Computed values

HSE06 gives Co2AlSi2 (P-3m1) a density of states within about 0.2 eV of the Fermi level of 0.221 states/eV per atom.

HSE06 predicts that Cs2TlInI4 (P2/m) has a computed band gap of 3.30 eV.

rigid-ion Morse (force field) gives K2NiF4-type C2S (+3% shear strain between [001] and [100]) (remark: without LO-TO splitting) a highest zone-center phonon frequency of 844 cm⁻¹.

PBEsol predicts that ThCr2Si2-type SmIr2Si2 has a lowest optical phonon at the zone centre (negative if imaginary) of 113.2 cm⁻¹.

PBEsol predicts that NiPtPd8Bi2 (C2/m) has a formation energy of -0.14 eV per atom.

sX-LDA predicts that Al6NP5 (P3m1) has a computed band gap of 0.96 eV.

WC gives Cu3Ti (Fm-3m) a bulk modulus of 169 GPa.

mBEEF gives MgZr2O5 (Cmcm) a mean electron effective mass of 1.54 electron masses.

SevenNet-l3i5 (machine-learned potential) gives Hg2SSe (I41/amd) (at 2 GPa) (remark: without LO-TO splitting) a highest zone-center phonon frequency of 230 cm⁻¹.

r²SCAN+SOC predicts that Sc2GaN3 (P3m1) has a formation energy of -1.39 eV per atom.

LDA predicts that In3AlP2As2 (P3m1) (-4.5% uniaxial strain along [1-100]) has an energy relative to the unstrained cell of 14.19 meV/atom and a uniaxial stress, positive in tension of -3.947 GPa.

r²SCAN+SOC gives NbCuNi6 (Cmmm) (-3% biaxial strain in the (001) plane) a density of states within about 0.2 eV of the Fermi level of 0.931 states/eV per atom, an energy relative to the unstrained cell of 22.83 meV/atom and a mean in-plane stress, positive in tension of -10.88 GPa.

r²SCAN gives Cd6Te5Se (Cm) (+2.25% biaxial strain in the (010) plane) (remark: without LO-TO splitting) a highest zone-center phonon frequency of 164 cm⁻¹.

PET-MAD-S 1.6+D3(BJ) (machine-learned potential) predicts that FrInSe2 (R-3m) (remark: without LO-TO splitting) has a highest zone-center phonon frequency of 187 cm⁻¹.

HSE06 predicts that CoIn4 (Ccce) (on the lattice of CoSn4) has a computed band gap of 0.00 eV.

r²SCAN predicts that Cs4ZnP2 (R-3m) has a hole mass (harmonic mean over directions) of 1.285 m_e and a highest zone-centre vibration of the computed cell of 413.1 cm⁻¹.

r²SCAN gives tantalum hemicarbide (Ta2C) (R-3m) (on the lattice of Zr2C) a mean distance to the nearest neighbour of 2.260 Å and a mean distance from the Ta site to its 3 nearest neighbours of 2.260 Å.

PBEsol gives Ca4O3 (P-43m) a formation energy of -2.39 eV per atom.

LDA predicts that Cu2InAlS4 (I-42m) has a hole mass (harmonic mean over directions) of 0.333 m_e.

r²SCAN+SOC gives Ba2TaSnO6 (P4/mmm) (-0.75% uniaxial strain along [110]) a density of states within about 0.2 eV of the Fermi level of 0.110 states/eV per atom, an energy relative to the unstrained cell of 0.566 meV/atom and a uniaxial stress, positive in tension of -1.681 GPa.

PBEsol+SOC gives TiRuAl2 (Fm-3m) (on the lattice of TiAgAl2) a net magnetic moment of 0.11 μB per atom.

PET-OMat-S (machine-learned potential) gives Sr4AsSbBr2 (P2/m) a formation energy of -1.56 eV per atom.

optB88-vdW predicts that SnPbW2S8 (P1) has a computed band gap of 0.00 eV.

BEEF-vdW gives Ni2AuCd (P4/mmm) (+1% uniaxial strain along [100]) a density of states within about 0.2 eV of the Fermi level of 0.865 states/eV per atom, a mean Fermi velocity of 3.015 10⁵ m/s, an energy relative to the unstrained cell of 0.077 meV/atom and a uniaxial stress, positive in tension of 0.524 GPa.